First-principles data

With HSE06, we obtain for CsGaO2 (I-42d) a calculated band-gap energy of 5.05 eV.

With r²SCAN+rVV10, we obtain for trigonal NaSrCd<sub>2</sub>GeBi (P3m1) a crystal density of 6.49 g cm⁻³, an E<sub>hull</sub> (compound itself excluded from the hull) of 31 meV/atom, a crystal binding energy relative to isolated atoms of 2.52 eV per atom and a density of states at the Fermi level of 0.01 per eV per atom.

With r²SCAN+rVV10, we obtain for 2H-WSeS (P63mc) a shear modulus of 41 GPa and a modulus of elasticity of 99 GPa.

With r2SCAN, we obtain for cubic Sr<sub>4</sub>S<sub>3</sub> (I-43d) a crystal density of 3.99 g cm⁻³, an E<sub>hull</sub> (compound itself excluded from the hull) of 363 meV/atom, a crystal binding energy relative to isolated atoms of 4.04 eV per atom and a density of states at the Fermi level of 0.44 per eV per atom.

With r²SCAN+rVV10, we obtain for triclinic GeBr<sub>4</sub> (tetrabromogermane) (P-1) (without spin polarization) a formation energy from the elements of -0.66 eV per atom.

With r2SCAN, we obtain for K8Ag2WS8 (C2) a compression modulus of 16 GPa.

With r²SCAN+rVV10, we obtain for tetragonal InGeO (P4<sub>2</sub>/mcm) a formation energy from the elements of -1.02 eV per atom.

With r²SCAN+rVV10, we obtain for orthorhombic SnLu<sub>2</sub>O<sub>4</sub> (P2<sub>1</sub>2<sub>1</sub>2<sub>1</sub>) an atomic volume of 14.3 Å³/atom.

With r2SCAN, we obtain for monoclinic Ti<sub>2</sub>CaTe<sub>5</sub> (P2<sub>1</sub>/m) (remark: the magnetic order is undecided) a largest local moment of 0.10 Bohr magnetons, a spontaneous magnetization of 0.00 T, an unsigned degree of spin polarisation at E<sub>F</sub> of 23 % and an E(lowest non-FM order) − E(FM) of 1 meV per magnetic atom.

With r2SCAN, we obtain for tetragonal V<sub>2</sub>BaNaO<sub>5</sub> (P4/mmm) a largest local moment of 1.11 Bohr magnetons, a spontaneous magnetization of 0.00 T, an unsigned degree of spin polarisation at E<sub>F</sub> of 0.00 % and an E(lowest non-FM order) − E(FM) of -38 meV per magnetic atom.

Calculations on SnWO5 (P1) with r²SCAN+rVV10 yield a formation energy from the elements of -2.13 eV per atom.

With r2SCAN, we obtain for CuSi3 (C2/m) a calculated band-gap energy of 0.00 eV.

Calculations on a tetragonal AlGaZnSe<sub>4</sub>(1 0 1) slab (I-4) with r²SCAN+rVV10 yield a specific surface energy of 0.61 J/m2.

With r²SCAN+U, we obtain for triclinic ZrNiMgO<sub>4</sub> (P1) a calculated min. direct gap of 4.22 eV.

Calculations on paramontroseite vanadium(IV) oxide (Pnma) with r²SCAN+U yield a crystal density of 4.27 g cm⁻³ and an E<sub>hull</sub> (compound itself excluded from the hull) of 55 meV/atom. When it is measured, the density is 4 g/cm³ (paramontroseite, orthorhombic).

Calculations on triclinic RhCuO<sub>3</sub> (P-1) with r²SCAN+U+rVV10 yield a shear modulus of 61 GPa and a modulus of elasticity of 164 GPa.

With r2SCAN, we obtain for orthorhombic AgGeF<sub>3</sub> (Cmc2<sub>1</sub>) a formation energy from the elements of -1.90 eV per atom.

Calculations on monoclinic AlIn<sub>2</sub>AsP<sub>2</sub> (Cc) with r²SCAN+rVV10 yield an atomic volume of 24.4 Å³/atom.

With r²SCAN+rVV10, we obtain for LiBiS2 (Pnma) a formation energy from the elements of -0.83 eV per atom.

Calculations on monoclinic Fe<sub>6</sub>BaAs<sub>4</sub>O<sub>20</sub> (Pm) with r²SCAN+U yield a formation energy from the elements of -1.59 eV per atom.

With r2SCAN, we obtain for Mn3Co4Ge (I4/mmm) a largest local moment of 3.09 Bohr magnetons, a spontaneous magnetization of 1.65 T, an unsigned degree of spin polarisation at E<sub>F</sub> of 91 % and an E(lowest non-FM order) − E(FM) of 105 meV per magnetic atom.

With r2SCAN, we obtain for orthorhombic AlMgGeN<sub>3</sub> (Pna2<sub>1</sub>) a formation energy from the elements of -1.03 eV per atom.

With r²SCAN+rVV10, we obtain for rhombohedral ScRbS<sub>2</sub> (R-3m) a crystal density of 3.36 g cm⁻³, an E<sub>hull</sub> (compound itself excluded from the hull) of -59 meV/atom and a crystal binding energy relative to isolated atoms of 4.81 eV per atom.

With r²SCAN+U, we obtain for TiV2O4 (P-3m1) an atomic volume of 11.7 Å³/atom.